Computed values

compound & space group & functional & volume-specific absorption cross-section σ$_{abs}$/V of a small sphere in H₂O (400–700 nm) [μm²/μm³] & volume-specific absorption cross-section σ$_{abs}$/V of a small sphere in H₂O (700–1350 nm) [μm²/μm³] \\
\hline
CaIr2GeSi & I4mm & DFT-r2SCAN & 18 & 6.6 \\
Ta$_6$Nb$_2$Au & C2/m & DFT-r2SCAN & 15 & 3.1 \\